At the PBE level, titanium indium aluminum oxide (Ti4InAlO2) in P-6m2 ((10-10) biaxial strain, ε = +1.6%) shows a density of states N(E) averaged over approximately EF ± 0.2 eV of 0.684 states/eV per atom, a strain energy of 5.922 meV atom⁻¹ and a mean in-plane stress (negative in compression) of 4.404 GPa.

At the PBE+D3(BJ) level, an atomically thin sheet of SiGeS2Se2 shows a density of states N(E) averaged over approximately EF ± 0.2 eV of 0.195 states/eV per atom.

At the PBEsol level, Cd3ZnTe4 in Cmmm shows a density of states N(E) averaged over approximately EF ± 0.2 eV of 0.327 states/eV per atom.

According to r2SCAN, intermetallic La2Rh2In in P4/mbm (in the unit cell of La2Rh2Cd) has a density of states N(E) averaged over approximately EF ± 0.2 eV of 0.516 states/eV per atom.

At the PBEsol level, intermetallic NiAl2 in Fm-3m (in the unit cell of AuAl2) shows a density of states N(E) averaged over approximately EF ± 0.2 eV of 0.497 states/eV per atom, a Fermi-surface average of vF of 8.323 10⁵ m/s, a Hill shear modulus of 36.57 GPa, an isotropic Young's modulus in the Voigt–Reuss–Hill (VRH) scheme of 86.78 GPa, a C11 of 93.59 GPa and a C12 of 22.39 GPa.

At the PBEsol level, WCoNi2 in F-43m (on the lattice of FeCoNi2) shows a density of states N(E) averaged over approximately EF ± 0.2 eV of 1.025 states/eV per atom, a Fermi-surface average of vF of 2.147 10⁵ m/s and a maximum site-projected spin moment of 0.000 μB.

According to LDA, CsCl-type TiFe (+3.6% biaxial strain in (001), no Poisson relaxation) (remark: doubtful) has a density of states N(E) averaged over approximately EF ± 0.2 eV of 0.371 states/eV per atom.

According to PBE, NiAs-type AuSn (uniaxial [1-100] strain of +2%) has a density of states N(E) averaged over approximately EF ± 0.2 eV of 0.333 states/eV per atom, a Fermi-surface average of vF of 11.23 10⁵ m/s, a strain energy of 0.471 meV atom⁻¹ and a σ (uniaxial, tension positive) of 0.476 GPa.

At the PBE level, gold copper indium antimonide (Au2CuInSb) in P3m1 shows a density of states N(E) averaged over approximately EF ± 0.2 eV of 0.366 states/eV per atom.

According to vdW-DF-cx, VHf2S3Se3 in P3m1 (remark: doubtful) has a density of states N(E) averaged over approximately EF ± 0.2 eV of 0.222 states/eV per atom and a spin polarization near EF of 72.98 %.

At the optB88-vdW level, ReSSe in P63mc shows a density of states N(E) averaged over approximately EF ± 0.2 eV of 0.919 states/eV per atom.

According to rev-vdW-DF2, Ru2PtNi in P2/m (at 12 GPa) has a density of states N(E) averaged over approximately EF ± 0.2 eV of 1.452 states/eV per atom and a Fermi-surface average of vF of 3.182 10⁵ m/s.